Computed values

compound  case  theory  remark  result
adsorbed H₂ on clean TiN(100)  coverage 0.86 per nm², intact  r2SCAN+rVV10  -  deformation energy of the surface 0.01 eV; deformation energy of the adsorbate 0.00 eV; interaction energy of the deformed adsorbate and surface -0.18 eV; nonlocal dispersion term of the adsorption energy -0.06 eV; zero-point energy change on adsorption 0.10 eV; highest harmonic wavenumber of the adsorbate 4178 cm-1
HCl adsorbate on a substrate-free MoS₂ monolayer  coverage 0.72 per nm², intact  r2SCAN+rVV10  -  deformation energy of the surface 0.00 eV; deformation energy of the adsorbate 0.00 eV; interaction energy of the deformed adsorbate and surface -0.16 eV; nonlocal dispersion term of the adsorption energy -0.09 eV; zero-point energy change on adsorption 0.02 eV; highest harmonic wavenumber of the adsorbate 2816 cm-1
BCl₃ on the bare nickel (111) surface  coverage 1.20 per nm², intact  r2SCAN+rVV10  at best metastable, as a reacted form is lower in r2SCAN+rVV10  deformation energy of the surface 0.17 eV; deformation energy of the adsorbate 2.04 eV; interaction energy of the deformed adsorbate and surface -3.70 eV; nonlocal dispersion term of the adsorption energy -0.52 eV; zero-point energy change on adsorption -0.02 eV; highest harmonic wavenumber of the adsorbate 576 cm-1
aniline adsorbed on aminated monoclinic HfO2(001), with 3.8 bridging NH2 and 3.8 bridging OH per nm²  coverage 0.95 per nm², intact  r2SCAN+rVV10  the surface is metastable, as it has a lower form  deformation energy of the surface 0.22 eV; deformation energy of the adsorbate 0.05 eV; interaction energy of the deformed adsorbate and surface -1.28 eV; nonlocal dispersion term of the adsorption energy -0.43 eV
SbBr3 adsorbed on α-cristobalite SiO2(101) with 4.9 single silanols per nm²  coverage 0.61 per nm², intact  r2SCAN+rVV10  -  deformation energy of the surface 0.25 eV; deformation energy of the adsorbate 0.05 eV; interaction energy of the deformed adsorbate and surface -1.00 eV; nonlocal dispersion term of the adsorption energy -0.31 eV; zero-point energy change on adsorption 0.01 eV; highest harmonic wavenumber of the adsorbate 245 cm-1
HCl on clean Si(100)-p(2×2) with buckled dimers  coverage 0.85 per nm², intact  r2SCAN+rVV10  at best metastable, as a reacted form is lower in r2SCAN+rVV10  deformation energy of the surface 0.08 eV; deformation energy of the adsorbate 0.03 eV; interaction energy of the deformed adsorbate and surface -0.52 eV; nonlocal dispersion term of the adsorption energy -0.13 eV; zero-point energy change on adsorption 0.03 eV; highest harmonic wavenumber of the adsorbate 2368 cm-1
MoF₆ on Mo(110) precovered with 0.5 ML O in threefold hollow sites, (2×1) cell  coverage 0.89 per nm², intact  r2SCAN+rVV10  partly dissociated, with a bond stretched by over 18%; at best metastable, as a reacted form is lower in r2SCAN+rVV10; a bond of the surface opens  deformation energy of the surface 0.61 eV; deformation energy of the adsorbate 3.01 eV; interaction energy of the deformed adsorbate and surface -5.77 eV; nonlocal dispersion term of the adsorption energy -0.48 eV
adsorbed TiCl₄ on the hydroxylated (1̄11) surface of monoclinic ZrO₂, with 4.5 bridging OH groups per nm²  coverage 0.75 per nm², intact  r2SCAN+rVV10  a bond of the surface opens  deformation energy of the surface 1.91 eV; deformation energy of the adsorbate 2.34 eV; interaction energy of the deformed adsorbate and surface -7.12 eV; nonlocal dispersion term of the adsorption energy -0.57 eV; zero-point energy change on adsorption 0.03 eV; highest harmonic wavenumber of the adsorbate 426 cm-1
pyridine adsorbed on Ge(100)-(2×1), with one Cl on each dimer atom  coverage 0.78 per nm², intact  r2SCAN+rVV10  a bond of the surface opens  deformation energy of the surface 1.98 eV; deformation energy of the adsorbate 0.06 eV; interaction energy of the deformed adsorbate and surface -2.60 eV; nonlocal dispersion term of the adsorption energy -0.46 eV
pyridine adsorbed on β-Si3N4(0001) with 6.0 OH and 6.0 NH per nm²  coverage 0.67 per nm², intact  r2SCAN+rVV10  the surface is metastable, as it has a lower form  deformation energy of the surface 0.28 eV; deformation energy of the adsorbate 0.01 eV; interaction energy of the deformed adsorbate and surface -1.08 eV; nonlocal dispersion term of the adsorption energy -0.25 eV
Hf(OEt)4 adsorbed on hydroxylated α-Al2O3(0001), with 15.3 bridging OH per nm²  coverage 0.73 per nm², intact  r2SCAN+rVV10  -  deformation energy of the surface 0.53 eV; deformation energy of the adsorbate 0.77 eV; interaction energy of the deformed adsorbate and surface -3.31 eV; nonlocal dispersion term of the adsorption energy -0.81 eV
pyridine adsorbed on 4H-SiC(0001), with one OH on each top Si atom  coverage 1.02 per nm², intact  r2SCAN+rVV10  an idealized termination  deformation energy of the surface 0.20 eV; deformation energy of the adsorbate 0.01 eV; interaction energy of the deformed adsorbate and surface -0.71 eV; nonlocal dispersion term of the adsorption energy -0.28 eV